r²SCAN+rVV10 run on CrS (chromous sulfide) (C2/c, No. 15) finished: net magnetic moment μ = 0.00 μB/atom
HSE run on CuAu-ordered copper aluminum selenide finished: net magnetic moment μ = 0.00 μB/atom
GGA-PBE run on LiMnCoGe (F-43m) finished: net magnetic moment μ = 0.75 μB/atom
r²SCAN run on AuBiIn (F-43m, No. 216) finished: net magnetic moment μ = 0.00 μB/atom
r²SCANh run on LiScPb (F-43m) finished: net magnetic moment μ = 0.00 μB/atom
r²SCAN+rVV10 run on InNaS2 (P2, No. 3) finished: net magnetic moment μ = 0.00 μB/atom
r²SCAN+rVV10 run on PtSi2O6 (P42/mnm) finished: net magnetic moment μ = 0.00 μB/atom
r²SCAN run on BaCo4O8 (C2/m, No. 12) finished: net magnetic moment μ = 0.00 μB/atom
r²SCAN run on RuSeS (P213) finished: net magnetic moment μ = 0.00 μB/atom
r²SCAN+rVV10 run on O6OsRb2Ta (Imma, No. 74) finished: net magnetic moment μ = 0.00 μB/atom
r²SCAN+rVV10 run on AcTe2Tl (P4/mmm, No. 123) finished: net magnetic moment μ = 0.00 μB/atom
r²SCAN run on B2Mn4PV (I4/mcm, No. 140) finished: net magnetic moment μ = 1.04 μB/atom
r²SCAN run on BaTl2 (P6_3/mmc, No. 194) finished: net magnetic moment μ = 0.00 μB/atom
r²SCAN run on Cr8Fe3S16 (I-42d, No. 122) (remark: the magnetic order is undecided) finished: net magnetic moment μ = 0.37 μB/atom
r²SCAN+rVV10 run on GdO(OH) (gadolinium oxide hydroxide) (P6_3mc, No. 186) finished: net magnetic moment μ = 0.00 μB/atom
r²SCAN run on O6SiSr2V (Fm-3m, No. 225) (remark: the magnetic order is undecided) finished: net magnetic moment μ = 0.10 μB/atom
r²SCAN+D4 run on ClH2I3P2 (P1, No. 1) finished: net magnetic moment μ = 0.00 μB/atom
r²SCAN run on gamma-manganese(III) oxide hydroxide finished: net magnetic moment μ = 0.00 μB/atom
GGA-PBE run on PbZrF6 (lead hexafluorozirconate) (Cmcm, No. 63) finished: net magnetic moment μ = 0.00 μB/atom
HSE run on MgF2 (C2/m) finished: net magnetic moment μ = 0.00 μB/atom
r²SCAN run on Bi2K2Pd (Cmmm, No. 65) finished: net magnetic moment μ = 0.00 μB/atom
r²SCAN run on defect chalcopyrite mercury gallium sulfide (I-4, No. 82) finished: net magnetic moment μ = 0.00 μB/atom
r²SCAN run on Ag2CsF7 (Pbcn, No. 60) finished: net magnetic moment μ = 0.00 μB/atom
GGA-PBE run on LuTaO4 (lutetium orthotantalate) (I4_1/amd, No. 141) finished: net magnetic moment μ = 0.00 μB/atom